DFT results

## amorphous-phase Ga₂O₃, Ga atom (bonded to 4 O; 3.27 Å from the defect) at an O vacancy holding two H (charge +2; as one H on metal and a hydroxyl; the missing O was bonded to 3 Ga; nearest metals Ga at 1.8 Å, Ga at 1.9 Å, Ga at 2.3 Å, Ga at 3.0 Å and Ga at 3.7 Å)
r2SCAN meta-GGA results
remark: not checked against measurements; a learned potential made the glass; without the cell's charged background, about 0.2 eV higher per unit of positive charge; with the core hole its sign may differ
initial-state contribution to the Ga 1s binding energy shift from the average over Ga atoms in the defect-free film: 0.56 eV
initial-state ΔBE(Ga 1s) vs. the same atom without the defect: 0.13 eV

## reaction Pt(CH₂CHCH₂)₂* → Pt(CH₂CHCH₂)(CH₂CHCH)* + H* on Si-terminated PtSi(011) (axes b < a < c) precovered with 17.7 Pt per nm², periodic surface cell of 1.58 square nanometres
harmonic transition-state theory on RPBE//rev-vdW-DF2 results
remark: DFT didn't follow the whole path; may be too fast, as any rise to the separated fragments isn't counted
log₁₀ of the surface reaction probability per collision from the gas phase at 300 °C: -3.5

## α-quartz O₂Si, carbon-hydrogen pair (C_Si–Hᵢ), total magnetic moment 0 μB for q = +1 and 1 μB for q = 0, metastable configuration at q = +1
DD-r2SCAN results
remark: it has rearranged away from the named sites; one charge is never the lowest (negative U); such values missed their lab check
relaxation energy in charge state +1, from the equilibrium geometry of charge state 0: 2.95 eV
relaxation energy in charge state 0, from the equilibrium geometry of charge state +1: 2.23 eV

## reaction Rh(CH₃)(PF₃)₂* + H* → Rh(PF₃)₂* + CH₄* on the Rh(100) surface
RPBE//rev-vdW-DF2 results
remark: a bond is so stretched that an adsorbate may be little more than its pieces; the barrier may be far too high, as the path may not begin at the reactant's lowest pose
activation energy E_a (reference: reactants adsorbed separately): 0.53 eV

## elementary step HCOOH* → CHOH* + O* on PF₃-covered Mo(110) with 3.6 preadsorbed PF₃ per nm², periodic surface cell of 1.12 square nanometres
harmonic transition-state theory on RPBE//rev-vdW-DF2 results
remark: any barrier to entering the layer is left out
log10 of the reactive sticking coefficient at 300 °C, neglecting site blocking by the layer: -1.6

## Hf diffusion along the coincidence interface of Rh(111) with Al-terminated α-Al2O3(0001), matched at 3:1 surface cells, rotated by 30°, Al2O3 strained by -2.2% and -2.2%
DFT (PBEsol) results
remark: the same calculation in r2SCAN missed its lab check; an idealized interface; the cell's two interfaces act on each other across the thin layer
[1̄01] diffusion activation energy, migration plus any defect formation: 2.73 eV
[12̄1] diffusion activation energy, migration plus any defect formation: 2.73 eV
change in diffusion activation energy from bulk to boundary (direction of lowest activation energy): -1.14 eV
activation energy in the easiest direction minus the bulk value, plus the segregation energy: -2.28 eV

## amorphous Al2O3 on amorphous InGaZnO4, O atom (bonded to 3 Al at 1.75 to 2.02 Å; 2.8 Å from the defect's centre; 3.1 Å into the amorphous Al2O3 from the interface) at an O vacancy (charge 0; 2.0 Å into the amorphous Al2O3 from the interface) in a stack
HSE06 ΔSCF results
remark: atoms' shifts narrowly missed their lab check; one small model of the interface; includes a wider rearrangement of the stack; not converged with the cell's size
O 1s core-level shift with respect to the mean binding energy in the interior of a-Al₂O₃ without the defect: 0.03 eV

## amorphous Ga-Zn-O with Ga:Zn = 1:2, O atom (bonded to 1 Ga and 2 Zn; 2.85 Å from the defect) at an O vacancy holding one H (charge -1; as H on metal; the missing O was bonded to 1 Ga and 3 Zn; nearest metals Ga at 1.8 Å, Zn at 2.1 Å, Zn at 2.2 Å, Zn at 2.8 Å and Zn at 3.2 Å)
HSE06 on r2SCAN geometries results
remark: such values missed their lab check; a learned potential made the glass; metals trap two of the electrons, and in HSE06 such forms are almost never as stable as charge +1
C_Q(¹⁷O): 5.91 MHz

## HfO₄Zr [Pc], lanthanum-strontium pair (La_Zr–Sr_Hf), polar orthorhombic phase, Hf and Zr in alternate (001) planes, charge -1, atom: Sr with 7 O at 2.31 to 2.50 Å, part of the defect
r2SCAN ΔSCF results
remark: such values missed their lab check, which had only other elements
Sr 3d BE shift referenced to the strontium-on-hafnium defect with charge -2: 0.65 eV
Sr 3d BE shift due to initial-state effects, relative to the Sr-on-Hf defect at q = -2: 0.66 eV
final-state contribution to the Sr 3d core-level shift relative to Sr on the Hf site in charge state -2: -0.01 eV

## MgF₂ in its bulk form [P42/mnm], etch reaction MgF2(s) + 2 N2H4(g) → MgF2(N2H4)2(g)
rev-vdW-DF2//r2SCAN+rVV10 results
remark: only r2SCAN+rVV10 has a lab check's verdict
ΔE_rxn per atom removed (overall reaction): 1.37 eV

## GaP, interstitial phosphorus (Pᵢ), Cs geometry, charge q = 0
HSE06 at r2SCAN's lattice results
P-P bond distance at the defect in a 64-site cell with one k-point: 2.110 Å

## Al₄AsSb₃ [P4̄3m], titanium at the aluminum position (Ti_Al), chemically ordered alloy
r2SCAN+rVV10 with HSE06 band edges results
remark: unreliable, as a larger cell changes the relaxation energy greatly; this method missed its lab check on levels
lattice reorganization energy λ (e⁻ capture, initial q = +1): 0.09 eV

## NH3 adsorbed on Ru(10-15) precovered with 1.8 (Cp) per nm², 1.69 nm² cell
r2SCAN+rVV10//rev-vdW-DF2 results
remark: the same calculation in rev-vdW-DF2 missed its lab check on clean surfaces; the clean surface's cell may differ in width
change in E_ads with respect to the pristine surface (positive = less strongly bound): 0.33 eV

## AsGa, chromium at the gallium position (Cr_Ga), charge 0, spin 3/2, about C3v symmetry, nucleus: Cr with 4 As at 2.46 to 2.47 Å, part of the defect and with the most spin
PBEsol on HSE06 geometries results
net unpaired spin inside the atomic Voronoi polyhedron: 3.245 electrons

## beta-Si₃N₄ (101̄0) (clean surface), surface N atom (bonded to 3 Si; 2.0 Å below the adsorbate-free surface's top heavy atom) beside reacted BCl3 (split into BCl2 (on N) and Cl (on Si)), at a coverage of 0.76/nm²
PBEsol ΔSCF on r2SCAN+rVV10 geometries results
remark: its lab check passed, but had no case like this; other products may be lower
binding energy E_b of the nitrogen 1s level with respect to the vacuum level of the surface without adsorbates (calibrated to one measured line): 403.62 eV
ΔE_B(N 1s) relative to the substrate line: -0.04 eV

## Ta(110) (clean surface), surface Ta atom (bonded to 10 Ta, and to C and Ru of the adsorbate; level with the adsorbate-free surface's top heavy atom; one of 3 alike) beside the adsorbed product of the step Ru(dmbd)(CO)3 → Ru(dmbd)(CO)2* + CO* (dmbd = 2,3-dimethylbutadiene), at a coverage of 0.81/nm²
PBEsol ΔSCF on r2SCAN+rVV10 geometries results
remark: its lab check passed, but had no case like this; the product may have lower forms
BE(Ta 4f7/2) relative to the Fermi edge with single-line experimental calibration: 21.98 eV
ΔE_B(Ta 4f7/2) relative to the substrate line: 0.41 eV

## product complex of the gas-phase abstraction Ti(N(CH3)2)2Cl2 + SiH3 → Ti(N(CH3)2)2Cl + SiH3Cl, multiplicity = 2
ωB97M-V//ωB97X-D3(BJ) results
remark: not checked against measurements
enthalpy at 298 K with respect to the infinitely separated reactants: -76.2 kJ/mol

## Si₀.₅Ge₀.₅(100), with OH on each dimer's Si and H on its Ge, on alternate sides of the row, band of the torsion of CH3 bonded to N (mixed with the skeletal bend at Hf bonded to three N and O; 2 modes per cell) at the reacting site after the step O-H* + Hf(NMe2)4 → O-Hf(NMe2)3* + HNMe2, slab model with a cell area of 1.2 nm²
r2SCAN+rVV10 results
remark: one random arrangement of the alloy; the product may have lower forms
share of the assigned vibration in the band: 51 %

## freestanding ZrO₂ membrane with (001) faces and 6 cation layers, derived from the polar oIII polymorph (Pca2_1), 1 Ce_Zr per 1×2 surface cell (53 Å²) in cation layer 1 from the P− surface, 2 × (OH⁻ on P+, H⁺ on P−) adsorbed per cell, polar axis ∥ [001]
r2SCAN on r2SCAN+rVV10 geometries results
remark: not checked against measurements
Ce solution energy with fluorite CeO₂ as the Ce source and monoclinic ZrO₂ as the sink: -0.264 eV per Ce

## V [Im3̄m], cleavage fracture on (100) planes, split where the atomic layer spacing is 1.49 Å
r2SCAN+rVV10 on r2SCAN geometries results
remark: not checked against measurements; r2SCAN probably overstates the clean faces' magnetism
ideal work of separation to form two surfaces relaxed with (1×1) periodicity: 5.64 J/m2
sum of the unrelaxed surface energies of the two cleavage faces (γ_1 + γ_2): 5.82 J/m2
critical stress σ_c for rigid cleavage, estimated at the r²SCAN peak-stress opening: 27.8 GPa

## amorphous mixed oxide of indium, gallium and zinc in the atomic proportions 1:4:1, In atom (bonded to 5 O; 3.58 Å from the defect) at interstitial H (charge -1; as H on metal; nearest metals Ga at 1.7 Å, Ga at 1.8 Å, Ga at 2.7 Å, Ga at 2.9 Å and Zn at 3.2 Å)
r2SCAN meta-GGA results
remark: such values missed their lab check, which had only other elements; a learned potential made the glass; usually not the lowest form at this charge
¹¹⁵In quadrupole coupling C_Q (eQV_zz/h): 273 MHz
quadrupolar asymmetry parameter η_Q: 0.48

## CoI₂(ads) on CoSi₂(110) with Co/Si termination
detailed balance with unit sticking on rev-vdW-DF2 results
remark: this method missed its lab check on binding energies
log10 k_des(200 °C) in s⁻¹: -24.7
log10 k_des(300 °C) in s⁻¹: -17.3
log10 k_des(400 °C) in s⁻¹: -12.2

## wurtzite GaN [P63mc], Sc on Ga's site next to a vacancy of N, charge +1, atom: N with 3 Ga at 1.95 Å and 1 Sc at 2.06 Å, 2.1 Å from the defect
r2SCAN ΔSCF results
remark: such values missed their lab check
N 1s BE shift vs. pristine crystal: 0.07 eV
initial-state contribution to the N 1s core-level shift relative to the perfect crystal: 0.09 eV
final-state term of the N 1s CLS (referenced to the defect-free bulk): -0.02 eV

## the reactant complex of the gas-phase ligand exchange WH2(O)Cl2 + BH3 → WH3(O)Cl + BH2Cl, singlet
ωB97M-V//ωB97X-D3(BJ) results
remark: not checked against measurements
enthalpy at 298 K with respect to the infinitely separated reactants: -79.9 kJ/mol